| crystal | space group | system | theory | remark | result |
|---|---|---|---|---|---|
| a-SiO2 (4.1 OH/nm²) | - | tricarbonyl(1,3-cyclohexadiene)ruthenium adsorbed, lateral cell area: 1.45 nm² | r2SCAN+rVV10 | one patch of a glass that a learned potential made; the slab has a lower form | change in the cell's dipole moment on adsorption (positive if its positive end points outward) 0.18 e Å; shift in the adsorption energy due to zero-point vibrations 0.05 eV; entropy change on adsorption (harmonic approximation, 250 °C, 1 bar) -212 J/(mol K) |
| a-InGaZnO (In:Ga:Zn = 5:1:6) | - | O atom (bonded to 1 In and 3 Zn; 3.18 Å from the defect) at an O vacancy (charge +2; the missing O was bonded to 2 In and 2 Zn; nearest metals Zn at 1.9 Å, In at 2.2 Å, In at 2.3 Å, Zn at 2.6 Å and Ga at 3.2 Å) | r²SCAN | not checked against measurements; a learned potential made the glass; without the cell's charged background, about 0.2 eV higher per unit of positive charge; with the core hole its sign may differ | O 1s XPS binding energy shift (initial-state approximation) referenced to the mean of all O sites in the defect-free film 0.14 eV; O 1s binding energy shift in the initial-state approximation, relative to the same atom without the defect 0.01 eV |
| a-Al2O3 (7.2 OH/nm²) | - | reaction O-H* + MoO2Cl2 → O-MoO2Cl* + HCl at a full inhibitor layer of hexafluoroacetylacetone (enol) (bound by Hhfac + OH* → C5HO2F6* + H2O; 2.7 per nm²), less one molecule per cell,, 1.11 nm² periodic slab, gas held at 10 Pa | transition-state theory on ωB97M-V//r2SCAN+rVV10 | not checked against measurements; one patch of a glass that a learned potential made; the slab has a lower form; with estimated vibrations | common logarithm of the net per-site reaction rate in s⁻¹ at 250 °C, competition from other reactions ignored -2.4; common logarithm of the net per-site reaction rate in s⁻¹ at 400 °C, competition from other reactions ignored -2.5; common logarithm of the net per-site reaction rate in s⁻¹ at 550 °C, competition from other reactions ignored -2.5 |
| gaseous ZrOI | - | name: iodooxozirconium | ωB97M-V//ωB97X-D3(BJ) | - | ΔE for cation relaxation from the neutral equilibrium structure -0.06 eV |
| TlAuSb | Pna2_1, no. 33 | r2SCAN-relaxed structure, c < a < b | LAK + Boltzmann transport with a constant mean free path | not checked against measurements; without dispersion, so weakly bound layers or chains may lie too far apart | relative resistivity change in a transverse magnetic field (orbital effect, averaged over three axes, B times mean free path of 100 T nm) 4.3 %; relative resistivity change in a transverse magnetic field (orbital effect, averaged over three axes, B times mean free path of 1000 T nm) 140 %; orbital LMR at B × MFP = 100 T nm (mean of three axes) 1.4 %; orbital LMR at B × MFP = 1000 T nm (mean of three axes) 15 % |
| Rh_6 on clean ZrN(100) | - | lowest-lying isomer found, unreacted with the support | r2SCAN+rVV10 | this method missed its lab check | per-atom dissociation energy of the supported cluster into isolated adatoms 0.51 eV; single-atom removal energy, referenced to an isolated adatom on the surface 0.36 eV; energy per atom relative to the bulk metal 0.72 eV; binding energy per atom relative to free atoms (positive = bound) 5.07 eV; energy required to break up into separate 4- and 2-atom clusters on the surface 0.91 eV; energy required to break up into separate 3- and 3-atom clusters on the surface 0.94 eV |
| monoclinic hafnium oxide | P2_1/c, no. 14 | niobium dopant on a hafnium site (NbHf), charge state +1 | r²SCAN | - | off-center displacement of Nb 0.04 angstrom |
| the reaction CpH* → (Cp)* + H* on Mo(110) | - | - | RPBE//rev-vdW-DF2 | not checked against measurements | ΔE_rxn (species adsorbed separately) -0.63 eV |
| Si(100)-(2×1), with one F on each dimer atom | - | etch step (*Si)SiF3 + F(g) → *Si• + SiF4(g) (F• breaking the last Si-Si back bond; once the site has reacted with 2 F2), 1.18 nm² cell | rev-vdW-DF2//r2SCAN+rVV10 | not checked against measurements; its electronic state is in doubt | ΔE from separated reactants to adsorbed products, prior to desorption -4.88 eV; energy of the desorbed gaseous product relative to its adsorbed state 0.34 eV |
| 3C-SiC | F-43m | Ni on Si's site | HSE06 | a charge may not be stable; this method missed its lab check | most positive stable charge 2 e |
| Ga-doped m-Hf0.5Zr0.5O2 (P21/c), 12.5 cat% Ga, with 3.12% compensating O vacancies | - | 0% biaxial strain relative to the polar phase's (001) plane, lowest-energy orientation for this phase, one Hf14Zr14Ga4O62 SQS cell | r2SCAN+rVV10 | - | mass density ρ 7.659 g/cc; effective polar vibrational mode frequency 342 1/cm |
| gaseous TaCl2Br3 | - | name: tribromodichlorotantalum | binary-encounter-Bethe (BEB) theory on Hartree-Fock orbitals with an ωB97M-V threshold | not checked against measurements; Hartree-Fock's electronic state may differ from DFT's | electron-impact ionisation rate coefficient for Maxwellian electrons at kT = 2 eV 3.9e-16 m³/s; electron-impact ionisation rate coefficient for Maxwellian electrons at kT = 3 eV 3.8e-15 m³/s; electron-impact ionisation rate coefficient for Maxwellian electrons at kT = 5 eV 2.8e-14 m³/s; electron-impact ionisation rate coefficient for Maxwellian electrons at kT = 10 eV 1.5e-13 m³/s |
| D022 Al3Nb(112) / 7 atomic planes of Ta-terminated rock-salt TaN(111) / D022 Al3Nb(112) junction | - | stack listed bottom to top, 3:10:3 surface unit cells, maximum strain 1.4%, twist between close-packed rows of successive crystals 28° then 28°, leads aligned | RPBE | the same calculation in r2SCAN missed its lab check; an idealized interface; a lower structure may exist | W_ad (TaN/upper Al3Nb) 3.49 J m-2 |
| coherent epitaxial Ti film on Ag(100) | - | film thickness of 3 monolayers | r2SCAN+rVV10 | - | electron work function 4.13 eV; shortest adlayer–Ag(substrate) interatomic distance, first adlayer 2.92 angstrom; abs(m_s) per atom in the topmost layer, Hirshfeld partitioning 1.02 Bohr magnetons; top-layer d-band center, ε_d − E_F 1.24 eV |
| vapor-phase elimination of atomic Cl from TaH2Cl to give TaH2 | - | - | B2GP-PLYP-D3(BJ)//ωB97X-D3(BJ) | not checked against measurements; a ground state's spin is unsure | dissociation energy at 0 K 5.31 eV |
| Rh_3 on clean TiC(100) | - | lowest-lying isomer found, unreacted with the support | RPBE | the same calculation in r2SCAN+rVV10 missed its lab check; rests on an intact structure that is metastable against reacting with the surface | per-atom dissociation energy of the supported cluster into isolated adatoms 0.46 eV; single-atom removal energy, referenced to an isolated adatom on the surface 0.65 eV; energy per atom relative to the bulk metal 0.89 eV; binding energy per atom relative to free atoms (positive = bound) 4.10 eV |